Simulation summary

[r2SCAN with semicore states] amorphous In-Ga-Zn-O (In:Ga:Zn = 1:1:2), defect-free (remark: such values missed their lab check; a learned potential made the glass): mean size of the quadrupole coupling C_Q of ⁶⁷Zn (highest of 8 quenched samples) = 25.7 MHz, scatter (1σ) of the mean size of the quadrupole coupling C_Q of ⁶⁷Zn (over 8 quenched samples) = 1.5 MHz, mean size of the quadrupole coupling C_Q of ⁷¹Ga (mean over 8 quenched samples) = 16.8 MHz, mean size of the quadrupole coupling C_Q of ⁷¹Ga (lowest of 8 quenched samples) = 14.6 MHz, mean size of the quadrupole coupling C_Q of ⁷¹Ga (highest of 8 quenched samples) = 18.5 MHz, scatter (1σ) of the mean size of the quadrupole coupling C_Q of ⁷¹Ga (over 8 quenched samples) = 1.4 MHz